DFT results

compound & system & functional & remark & core-level Ru 3d5/2 binding-energy shift (relative to the substrate's own line) [eV] \\
\hline
pristine RuAl(110) & surface Ru atom (bonded to H, 6 Al and 4 Ru; 0.1 Å above the adsorbate-free surface's top heavy atom) beside reacted AlHMe2 (split into C2H6Al (on Ru) and H (on Ru)), areal coverage of 1.00 per square nanometer & RPBE ΔSCF on r2SCAN+rVV10 geometries & its lab check passed, but had no case like this; other products may be lower & -0.06 \\